## gas-phase reaction Ru(cyclo[CHCHCHCHN])(EtCp) + C6H5OH → Ru(OC6H5)(EtCp) + cyclo[CHCHCHCHNH], second reactant: a molecular model of a phenolic hydroxyl; surface modeled: an oxidised carbon mask, or a resist
transition-state theory with Eckart tunneling on ωB97M-V//ωB97X-D3(BJ) results
remark: not checked against measurements
log10 of the reaction probability per collision (100 °C, high-pressure limit): -19.1
log10 of the reaction probability per collision (200 °C, high-pressure limit): -16.4
log10 of the reaction probability per collision (300 °C, high-pressure limit): -14.7
log10 of the reaction probability per collision (400 °C, high-pressure limit): -13.5

## gas-phase reaction HfCp2Cl2 + Si(O)(OSiH3)2 → Hf(OSi(OSiH3)2(cyclo[CHCHCHCHCH]))CpCl2, second reactant: a molecular model of a silanone, which is an Si=O; surface modeled: silica
transition-state theory with Eckart tunneling on ωB97M-V//ωB97X-D3(BJ) results
remark: not checked against measurements
log10 of the reaction probability per collision (100 °C, high-pressure limit): -14.1
log10 of the reaction probability per collision (200 °C, high-pressure limit): -12.6
log10 of the reaction probability per collision (300 °C, high-pressure limit): -11.6
log10 of the reaction probability per collision (400 °C, high-pressure limit): -10.9

## gas-phase reaction HfCp2Cl2 + cyclo[OSiH2OSiH2OSiH2] → Hf(OSiH2OSiH2OSiH2Cl)Cp2Cl, second reactant: a molecular model of a siloxane ring of three Si; surface modeled: silica
transition-state theory with Eckart tunneling on ωB97M-V//ωB97X-D3(BJ) results
remark: not checked against measurements
log10 of the reaction probability per collision (100 °C, high-pressure limit): -19.3
log10 of the reaction probability per collision (200 °C, high-pressure limit): -16.6
log10 of the reaction probability per collision (300 °C, high-pressure limit): -14.9
log10 of the reaction probability per collision (400 °C, high-pressure limit): -13.6

## disordered RuO$_{2}$ adlayer on Ru(0001) with surface OH coverage of 3.8 per nm² (model of native RuOx on Ru), reaction Ru(tmm)(CO)3 → Ru(tmm)(CO)2* + CO (Ru(tmm)(CO)3 = tricarbonyl(trimethylenemethane)ruthenium), 1.57 nm² cell, gas at 10 Pa
transition-state theory on optB88-vdW//r2SCAN+rVV10 results
remark: r2SCAN+rVV10 missed its lab check on sticking probabilities; its electronic state is in doubt; one patch of a glass that a learned potential made; other bonds change too; with estimated vibrations
log10 of the reaction probability per collision (250 °C): -8.6

## gas-phase abstraction from ReF$_{6}$ by atomic hydrogen to form ReF$_{5}$ and HF
transition-state theory with Eckart tunneling on ωB97M-V//ωB97X-D3(BJ) results
remark: not checked against measurements; strong spin-orbit coupling is left out
log10 of the reaction probability per collision (100 °C, high-pressure limit): -5.1
log10 of the reaction probability per collision (200 °C, high-pressure limit): -4.4
log10 of the reaction probability per collision (300 °C, high-pressure limit): -3.9
log10 of the reaction probability per collision (400 °C, high-pressure limit): -3.6

## insertion SiBr$_{4}$(g) + SiH$_{2}$(g) → SiH$_{2}$BrSiBr$_{3}$(g)
transition-state theory with Eckart tunneling on ωB97M-V//ωB97X-D3(BJ) results
remark: this method missed its lab check on rates; overstated, as the saddle lies below the reactants; may be far slower at low pressure
log10 of the reaction probability per collision (100 °C, high-pressure limit): -2.8
log10 of the reaction probability per collision (200 °C, high-pressure limit): -3.1
log10 of the reaction probability per collision (300 °C, high-pressure limit): -3.3
log10 of the reaction probability per collision (400 °C, high-pressure limit): -3.4

## clean TiN(100), reaction [C6H6N]* + WCl5 → Cl* + [C6H6N]WCl4 at a full inhibitor layer of aniline (bound by aniline → C6H6N* + ½ H2; 4.5 per nm²), 1.78 nm² cell, gas at 10 Pa
transition-state theory on optB88-vdW//r2SCAN+rVV10 results
remark: not checked against measurements; an inhibitor lifts off the surface, over an unknown barrier; from a constrained structure, not a true saddle; with estimated vibrations
log10 of the reaction probability per collision (400 °C): 0.0

## amorphous HfO2 with 6.7 OH per nm², reaction O-H* + ZrCp(NMe2)3 → O-Zr(C5H5)(NMe2)2* + HNMe2 (ZrCp(NMe2)3 = (cyclopentadienyl)tris(dimethylamido)zirconium), 1.19 nm² cell, gas at 10 Pa
transition-state theory on HSE06-D3(BJ)//r2SCAN+rVV10 results
remark: r2SCAN+rVV10 missed its lab check on sticking probabilities; an upper limit; no saddle was found; one patch of a glass that a learned potential made
log10 of the reaction probability per collision (250 °C): 0.0

## gas-phase reaction MoO2Br2 + SiH(NH2)3 → MoH(O)2Br + SiBr(NH2)3, second reactant: a molecular model of a hydride on nitride; surface modeled: silicon nitride
transition-state theory with Eckart tunneling on ωB97M-V//ωB97X-D3(BJ) (ωB97X-V for some structures) results
remark: not checked against measurements; another of the model's groups binds in the highest saddle, which may lie too low
log10 of the reaction probability per collision (100 °C, high-pressure limit): -10.2
log10 of the reaction probability per collision (200 °C, high-pressure limit): -9.5
log10 of the reaction probability per collision (300 °C, high-pressure limit): -9.1
log10 of the reaction probability per collision (400 °C, high-pressure limit): -8.8

## hydroxylated w-ZnO(0001) with 5.6 bridging OH nm⁻², reaction OH* + aniline → NHPh* + H2O, 1.08 nm² cell, gas at 10 Pa
transition-state theory on HSE06-D3(BJ)//r2SCAN+rVV10 results
remark: r2SCAN+rVV10 missed its lab check on sticking probabilities; no saddle was found; the polar slab has an unscreened field
log10 of the reaction probability per collision (250 °C): 0.0

## amorphous Al2O3 with 7.2 OH per nm², reaction O-H* + MoOCl4 → O-MoOCl3* + HCl at a full inhibitor layer of aniline (bound by aniline + OH* → C6H6N* + H2O; 4.5 per nm²), 1.11 nm² cell, gas at 10 Pa
transition-state theory on optB88-vdW//r2SCAN+rVV10 results
remark: not checked against measurements; from a constrained structure, not a true saddle; one patch of a glass that a learned potential made; the slab has a lower form; with estimated vibrations
log10 of the reaction probability per collision (400 °C): -23.3

## clean W(110) surface, reaction Mo(CO)6 → Mo(CO)5* + CO* at a full inhibitor layer of (dimethylamino)trimethylsilane (bound by SiMe3(NMe2) → SiC5H14N* + ½ H2; 2.0 per nm²), less one molecule per cell,, 1.48 nm² cell, gas at 10 Pa
transition-state theory on r2SCAN+rVV10 results
remark: not checked against measurements; an upper limit; with estimated vibrations
log10 of the reaction probability per collision (250 °C): 0.0